When CuAu₁₁Si₂ (Cm) (dopants close together) is calculated with MACE-MPA-0 (machine-learned potential), the interaction energy of the pair (negative for attraction) is -0.069 eV.

When Sr₄Zn₃SF₁₃ (P1) (distant pair) is calculated with vdW-DF-cx (remark: doubtful: it includes the strain energy of another functional's geometry), the interaction energy of the pair (negative for attraction) is -0.425 eV.

We ran PBEsol+D3(BJ) on Te₃Se₈IO₃ (P1) (distant pair) (remark: doubtful: it includes the strain energy of another functional's geometry) and found that its interaction energy of the pair (negative for attraction) is -0.993 eV.

When Ba₄BO₇ (P1) (dopants close together) is calculated with DFT (PBEsol), the interaction energy of the pair (negative for attraction) is 4.680 eV.